## gas-phase ligand exchange MoH2Cp2 + AlI3 → MoHCp2I + AlHI2
transition-state theory with Eckart tunneling on ωB97M-V//ωB97X-D3(BJ) results
remark: not checked against measurements; the pair may be trapped as a complex
log10 of the fraction of collisions leading to reaction at 100 °C (high-pressure limit): -9.0
log10 of the fraction of collisions leading to reaction at 200 °C (high-pressure limit): -8.5
log10 of the fraction of collisions leading to reaction at 300 °C (high-pressure limit): -8.2
log10 of the fraction of collisions leading to reaction at 400 °C (high-pressure limit): -8.0

## TiN(111) with θ(O) = 1 at the next N sites and θ(H) = 1/3 on top of the O, reaction O-H* + Hf(NMe2)4 → O-Hf(NMe2)3* + HNMe2 (Hf(NMe2)4 = tetrakis(dimethylamido)hafnium) at a full inhibitor layer of trimethoxy(propyl)silane (bound by Si(nPr)(OMe)3 + H* → SiC5H13O2* + CH4O; 1.8 per nm²), less one molecule per cell,, 1.62 nm² periodic slab, gas held at 10 Pa
transition-state theory on rev-vdW-DF2//r2SCAN+rVV10 results
remark: not checked against measurements; an upper limit; with estimated vibrations
log10 γ (γ = reaction probability per collision) at 250 °C: 0.0

## clean Ru(0001) surface, reaction TiI4 → TiI3* + I*, 1.01 nm² periodic slab, gas held at 10 Pa
transition-state theory on optB88-vdW//r2SCAN+rVV10 results
remark: r2SCAN+rVV10 missed its lab check on sticking probabilities; a lower path may exist
log10 γ (γ = reaction probability per collision) at 250 °C: 0.0

## AlN(0001) fully covered by NH₂ and NH₃ in a 3:1 ratio, one per top Al site, reaction N-H* + MoOCl4 → N-MoOCl3* + HCl, 1.00 nm² periodic slab, gas held at 10 Pa
transition-state theory on optB88-vdW//r2SCAN+rVV10 results
remark: r2SCAN+rVV10 missed its lab check on sticking probabilities; other bonds change too; the polar slab has an unscreened field
log10 γ (γ = reaction probability per collision) at 250 °C: -3.8